Task: estimate the HSEsol result for orthorhombic CdCuBS3 [C2221, No. 20].
Answer: formation energy -0.53 eV atom⁻¹

Task: estimate the HSE06 hybrid DFT result for KAuTe2 [P4/mbm].
Answer: computed smallest valence-to-conduction band separation at the same k-point 1.52 eV

Task: estimate the r2SCAN+U result for trigonal FeLiO2 [P-31m, No. 162].
Answer: largest atomic magnetic moment 3.94 μB, saturation magnetization 0.56 T and energy gain of the FM state over the most stable alternative spin configuration -216 meV per magnetic atom
In experiments on FeLiO2 (tetragonal, I41/amd), the ordered moment is 4.5 μB (for Fe, 77 K).

Q: What does r2SCAN meta-GGA give for CsI3 [Pnma]?
A: The crystallographic density D_x is 4.27 g/cc, the E_compound − E_competing phases is -16 meV atom⁻¹ and the E_coh per atom is 2.07 eV atom⁻¹.
Experimentally, it has a density of 4.47 g/cm³.

Task: estimate the HSE06 hybrid DFT result for rhombohedral BeLiN [R3m, No. 160].
Answer: computed smallest valence-to-conduction band separation at the same k-point 4.09 eV

Task: estimate the DFT (PBE) result for paolovite (SnPd2).
Answer: crystallographic density D_x 10.62 g/cc, E_compound − E_competing phases -8 meV atom⁻¹, E_coh per atom 4.06 eV atom⁻¹ and DOS at E_F 0.41 per eV per atom
In experiments on it, the density is 11.08 g/cm³ (paolovite, calculated from cell, X-ray).

Task: estimate the r2SCAN meta-GGA result for orthorhombic MgCuLaS3 [Cmcm, No. 63].
Answer: r2SCAN-calculated ε_inf 7.40

Q: What does r2SCAN meta-GGA give for Pb2CoTaO6 [I4mm]?
A: The mean atomic volume is 13.7 Å3/atom.

Task: estimate the r2SCAN meta-GGA result for rhombohedral In2BiRbO6 [R-3, No. 148].
Answer: mean atomic volume 18.9 Å3/atom

Task: estimate the r2SCAN meta-GGA result for orthorhombic NiHfB [Pnma, No. 62].
Answer: crystallographic density D_x 11.57 g/cc, E_compound − E_competing phases 151 meV atom⁻¹, E_coh per atom 6.37 eV atom⁻¹ and DOS at E_F 0.82 per eV per atom

Q: What does r2SCAN meta-GGA give for tetragonal GaCu4 [I4/m, No. 87]?
A: The bulk modulus is 152 GPa.

Q: What does DFT (PBE) give for tetragonal Os2TiSi2 [I4/mmm, No. 139]?
A: The crystallographic density D_x is 10.37 g/cc, the E_compound − E_competing phases is 282 meV atom⁻¹, the E_coh per atom is 6.58 eV atom⁻¹ and the DOS at E_F is 0.58 per eV per atom.

Q: What does r2SCAN meta-GGA give for tetragonal SnCaP2 [I-42d, No. 122]?
A: The formation energy is -0.60 eV atom⁻¹.

Task: estimate the r2SCAN+U result for Ac2NiFeO6 [C2/m].
Answer: net magnetic moment μ 0.60 μB per atom

Q: What does DD-RSH-CAM with spin-orbit coupling give for rhombohedral TiAl3ZnN5 [R3m, No. 160]?
A: The offset of the lowest direct gap above the band gap calculated with DD-RSH-CAM is 0.36 eV.

Task: estimate the r2SCAN meta-GGA result for Ca(O2)2 [P42/mnm].
Answer: largest atomic magnetic moment 0.32 μB, saturation magnetization 0.00 T and energy gain of the FM state over the most stable alternative spin configuration -2 meV per magnetic atom

Q: What does r2SCAN meta-GGA give for trigonal WTa3C2As2 [P3m1, No. 156]?
A: The bulk modulus is 232 GPa.

Task: estimate the HSE06 hybrid DFT result for monoclinic NbSeI3 [C2/c, No. 15].
Answer: computed energy band gap 1.50 eV

Q: What does r2SCAN meta-GGA give for hexagonal Pb3Zr5Se [P63/mcm, No. 193]?
A: The formation energy is -0.68 eV atom⁻¹.

Q: What does r2SCAN meta-GGA give for rhombohedral Al4Zr3C6 [R-3m, No. 166]?
A: The crystallographic density D_x is 4.76 g/cc, the E_coh per atom is 6.52 eV atom⁻¹ and the DOS at E_F is 0.147 per eV per atom.

Q: What does DFT (PBE) give for hexagonal PbCdCa [P63mc, No. 186]?
A: The crystallographic density D_x is 6.93 g/cc, the E_compound − E_competing phases is -27 meV atom⁻¹, the E_coh per atom is 2.27 eV atom⁻¹ and the DOS at E_F is 0.19 per eV per atom.

Task: estimate the r2SCAN+U result for tetragonal MnAs2O4 [I-4, No. 82].
Answer: computed smallest valence-to-conduction band separation at the same k-point 3.75 eV

Task: estimate the r2SCAN meta-GGA result for orthorhombic ordered K0.5Na1.5PtAs2 [Amm2, No. 38].
Answer: net magnetic moment μ 0.00 μB per atom

Task: estimate the DFT (PBE) result for orthorhombic InAu6Y [Pmm2, No. 25].
Answer: mean atomic volume 19.5 Å3/atom

Q: What does r2SCAN meta-GGA give for Sr2LuSi6 [I41/amd]?
A: The mean atomic volume is 21.2 Å3/atom.

Q: What does r2SCAN meta-GGA give for monoclinic TlSbSe2 [C2/m, No. 12]?
A: The net magnetic moment μ is 0.00 μB per atom.

Q: What does r2SCAN meta-GGA give for CeYPt4 [F-43m] (remark: the magnetic order is undecided)?
A: The largest atomic magnetic moment is 0.91 μB, the saturation magnetization is 0.10 T, the magnitude of the spin polarisation of the Fermi-level density of states is 43 % and the energy gain of the FM state over the most stable alternative spin configuration is 3.5 meV per magnetic atom.

Task: estimate the DFT (PBE) result for tetragonal BeCoFeP [P4/nmm, No. 129].
Answer: mean atomic volume 9.3 Å3/atom

Q: What does HSE06 hybrid DFT give for monoclinic ZnGaO5P [C2/m, No. 12]?
A: The computed energy band gap is 5.25 eV.

Task: estimate the r2SCAN meta-GGA result for cubic Os2Eu [Fd-3m, No. 227].
Answer: bulk modulus 192 GPa

Task: estimate the HSE06 hybrid DFT result for tetragonal RhSr2H5 [I4mm, No. 107].
Answer: computed energy band gap 1.11 eV

Task: estimate the r2SCAN meta-GGA result for W2IrB2 [Immm].
Answer: mean atomic volume 11.3 Å3/atom